formula  space group  system  functional  remark  E<sub>form</sub> [eV]
Rh<sub>2</sub>Pd<sub>7</sub>  P-31m, #162  neutral Pd antisite on the Rh site, 27-atom supercell, Pd-rich conditions  r²SCAN  -  0.10
Sc<sub>5</sub>As<sub>3</sub>  P6<sub>3</sub>/mcm, #193  neutral As self-interstitial, 32-atom supercell, As-rich conditions  GGA-PBEsol  -  -1.32
Ba2Zn6Sn3  P31m  neutral Zn interstitial, 33-atom cell, from the pure elements  HSE  doubtful: it includes the strain energy of another functional's geometry  0.49
Mg2YSnN  P4/mmm  neutral Mg-on-Y antisite, 30-atom cell, from the pure elements  PET-OMat-S (machine-learned potential)  -  1.80
Y<sub>8</sub>GaAl<sub>2</sub>  P-1, #2  neutral Y self-interstitial, 33-atom cell, μ<sub>i</sub> = μ<sub>i</sub>(pure element)  mBEEF  doubtful: it includes the strain energy of another functional's geometry  1.71
Sn<sub>3</sub>GeO<sub>8</sub>  Immm, #71  neutral Li interstitial, 24-atom cell, μ<sub>i</sub> = μ<sub>i</sub>(pure element)  GGA-PBEsol  -  -0.85
HfMoN<sub>2</sub>  P-6m2, #187  neutral B interstitial, 32-atom cell, μ<sub>i</sub> = μ<sub>i</sub>(pure element)  GGA-PBEsol  -  1.43
Ba3ScHf2O9  P-3m1  neutral Hf vacancy, 30-atom cell, from the pure elements  MACE-MPA-0 (machine-learned potential)  -  16.33
YScAs<sub>2</sub>O<sub>8</sub>  I-4m2, #119  neutral As vacancy (site 1 of 2), 36-atom cell, μ<sub>i</sub> = μ<sub>i</sub>(pure element)  HSE  doubtful: it includes the strain energy of another functional's geometry  12.78
GaBAsSb  Pmm2, #25  neutral As vacancy, 32-atom cell, μ<sub>i</sub> = μ<sub>i</sub>(pure element)  vdW-DF-C09  doubtful: it includes the strain energy of another functional's geometry  0.40
Y<sub>7</sub>CoI<sub>12</sub>  R-3, #148  neutral Y vacancy (6-fold site), 40-atom cell, μ<sub>i</sub> = μ<sub>i</sub>(pure element)  MACE-MPA-0 (machine-learned potential)  -  1.14
ScIrBi  F-43m, #216  neutral Ir vacancy, 24-atom cell, μ<sub>i</sub> = μ<sub>i</sub>(pure element)  r²SCAN  -  0.93
W<sub>3</sub>MoRu<sub>12</sub>  Pmm2, #25  neutral Ru antisite on the W site (site 1 of 3), 32-atom cell, μ<sub>i</sub> = μ<sub>i</sub>(pure element)  r²SCAN+SOC  doubtful: it includes the strain energy of another functional's geometry  -0.01
BaCaIrGa  R3m  neutral Ca-on-Ba antisite, 28-atom cell, from the pure elements  GGA-PBEsol  -  -0.11
MgBi4O8  P-1  neutral Bi vacancy (site 2 of 3), 26-atom cell, from the pure elements  vdW-DF-cx  doubtful: it includes the strain energy of another functional's geometry  6.04
LaCu<sub>7</sub>O<sub>12</sub>  Im-3, #204  neutral La antisite on the Cu site (4-fold site), 40-atom cell, μ<sub>i</sub> = μ<sub>i</sub>(pure element)  GGA-PBEsol  -  -5.32
Ag2CuTiS4  I-42m  neutral Ag vacancy, 40-atom cell, from the pure elements  r²SCAN  -  1.27
Cs<sub>2</sub>KIrH<sub>6</sub>  Fm-3m, #225  neutral K antisite on the Cs site, 40-atom cell, μ<sub>i</sub> = μ<sub>i</sub>(pure element)  WC  doubtful: it includes the strain energy of another functional's geometry  0.08
Ni<sub>4</sub>AlGe  Pmc2<sub>1</sub>, #26  neutral Al antisite on the Ge site, 24-atom cell, μ<sub>i</sub> = μ<sub>i</sub>(pure element)  GGA-PBEsol  -  -0.41
Ti2VRuO6  R3  neutral Ti-on-Ru antisite, 40-atom cell, from the pure elements  r²SCAN  -  -5.20
ScHf2Pt2  P4/mbm  neutral Pt vacancy, 30-atom cell, from the pure elements  HSE  doubtful: it includes the strain energy of another functional's geometry  3.58
Hg5O4Br2  Ibam  neutral Hg vacancy (site 2 of 3), 44-atom cell, from the pure elements  BLYP+D3(BJ)  doubtful: it includes the strain energy of another functional's geometry  4.69
La<sub>2</sub>Ir<sub>4</sub>GaAs<sub>3</sub>  P-4m2, #115  neutral As vacancy (5-fold site), 30-atom cell, μ<sub>i</sub> = μ<sub>i</sub>(pure element)  GGA-PBEsol  -  3.23
ZrCuSn  P31m  neutral Sn-on-Zr antisite, 27-atom cell, from the pure elements  HSE  doubtful: it includes the strain energy of another functional's geometry  2.00
6R-CaSi<sub>2</sub>  R-3m, #166  neutral Si vacancy (site 1 of 2), 24-atom supercell, Si-rich conditions  r²SCAN  -  0.99
BeCd<sub>3</sub>S<sub>2</sub>Te<sub>2</sub>  R3m, #160  neutral Be vacancy, 32-atom cell, μ<sub>i</sub> = μ<sub>i</sub>(pure element)  GGA-PBEsol  doubtful  2.30
TaWMo<sub>2</sub>  P4/mmm, #123  neutral Ta vacancy, 32-atom cell, μ<sub>i</sub> = μ<sub>i</sub>(pure element)  OFR2  doubtful: it includes the strain energy of another functional's geometry  4.91
BaIrPtO<sub>6</sub>  P312, #149  neutral Ba self-interstitial, 27-atom cell, μ<sub>i</sub> = μ<sub>i</sub>(pure element)  GGA-PBEsol  doubtful  -3.33
FePt<sub>3</sub>Ni<sub>2</sub>  Cmmm, #65  neutral Ni antisite on the Fe site, 36-atom cell, μ<sub>i</sub> = μ<sub>i</sub>(pure element)  GGA-PBEsol  -  0.17
AgCu2Al  P4mm  neutral Al vacancy, 32-atom cell, from the pure elements  MS-PBEl  doubtful: it includes the strain energy of another functional's geometry  1.43
MgSc<sub>2</sub>Zn  P4/mmm, #123  neutral Sc antisite on the Mg site, 32-atom cell, μ<sub>i</sub> = μ<sub>i</sub>(pure element)  optPBE-vdW  doubtful: it includes the strain energy of another functional's geometry  0.63
Zr<sub>2</sub>InGa<sub>2</sub>  P4/mbm, #127  neutral Zr vacancy, 30-atom cell, μ<sub>i</sub> = μ<sub>i</sub>(pure element)  HSE  doubtful: it includes the strain energy of another functional's geometry  2.53